Simulation summary

| Compound | Symmetry | Theory | Result |
|---|---|---|---|
| Ca2NbN3 | C2/c | DFT (r2SCAN) | magnitude of the Nb quadrupole coupling constant 107 MHz; highest nuclear quadrupole resonance frequency of niobium 17.8 MHz |
| Ba2SrPt2 | C2/m | DFT (r2SCAN) | magnitude of the Sr quadrupole coupling constant 77.4 MHz; highest nuclear quadrupole resonance frequency of strontium 12.9 MHz |
| La2Sc2Si2N | I4/mmm, #139 | DFT (r2SCAN) | magnitude of the N quadrupole coupling constant 0.886 MHz; highest nuclear quadrupole resonance frequency of nitrogen 0.664 MHz |
| Sc3MgCo | P21/m, #11 | DFT (r2SCAN) | magnitude of the Co quadrupole coupling constant 53.0 MHz; highest nuclear quadrupole resonance frequency of cobalt 11.0 MHz |
| MgIr2Ga2 | P4/mbm, #127 | DFT (r2SCAN) | magnitude of the Ga quadrupole coupling constant 23.4 MHz; highest nuclear quadrupole resonance frequency of gallium 12.1 MHz |
| Au7In2Bi | Cmmm, #65 | DFT (r2SCAN) | magnitude of the Bi quadrupole coupling constant 133 MHz; highest nuclear quadrupole resonance frequency of bismuth 22.1 MHz |
| C13H21BrN2O | P-1, #2 | r2SCAN+rVV10 | magnitude of the Br quadrupole coupling constant 21.9 MHz; highest nuclear quadrupole resonance frequency of bromine 12.4 MHz |
| Mg2Pd8Bi | Immm, #71 | DFT (r2SCAN) | magnitude of the Bi quadrupole coupling constant 234 MHz; highest nuclear quadrupole resonance frequency of bismuth 38.0 MHz |
| Ba3Ir4In4 | I-43m, #217 | DFT (r2SCAN) | magnitude of the In quadrupole coupling constant 398 MHz; highest nuclear quadrupole resonance frequency of indium 66.3 MHz |
| Nb2CrRh9 | P4/mmm, #123 | DFT (r2SCAN) | magnitude of the Cr quadrupole coupling constant 2.68 MHz; highest nuclear quadrupole resonance frequency of chromium 1.34 MHz |
| RaLuAgS3 | C2/m, #12 | DFT (r2SCAN) | magnitude of the Lu quadrupole coupling constant 593 MHz; highest nuclear quadrupole resonance frequency of lutetium 121 MHz |
| ScMgPt2 | Cmmm, #65 | DFT (r2SCAN) | magnitude of the Mg quadrupole coupling constant 1.75 MHz; highest nuclear quadrupole resonance frequency of magnesium 0.509 MHz |